We ran r2SCAN, intrinsic part, bands filled at 300 K on rhombohedral Li2Th2Zn15 [#166] and found that its σSH (r2SCAN, spin ∥ spin current) is 137 ħ/e S/cm and its σSH (r2SCAN) is -342 ħ/e S/cm. When Bi4P3S [Pm] is calculated with r2SCAN, intrinsic part, bands filled at 300 K, the σSH (r2SCAN, spin ∥ spin current) is 234 ħ/e S/cm and the σSH (r2SCAN) is 257 ħ/e S/cm.